First-principles data

compound & case & theory & remark & Arrhenius activation energy of the reaction from the adsorbed state (250 °C) [eV] & log10 of the rate constant of the reaction from the adsorbed state in s⁻¹ (250 °C) & log10 of the reverse rate constant in s⁻¹ (250 °C) & log10 of the forward rate per site in s⁻¹, ignoring the reverse reaction (250 °C) \\
\hline
a-SiO2 (4.1 OH/nm²) & reaction iPrOH → OiPr* + H* (by O-H scission, opening one of the surface's Si-O bonds; iPrOH = isopropanol), 1.45 nm² surface unit cell, gas-phase pressure of 10 Pa & transition-state theory on HSE06-D3(BJ)//r2SCAN+rVV10 & r2SCAN+rVV10 missed its lab check on sticking probabilities; a higher saddle may lie on the way; a lower path may exist; one patch of a glass that a learned potential made; the slab has a lower form; with estimated vibrations & 1.40 & -0.6 & 1.7 & -3.6 \\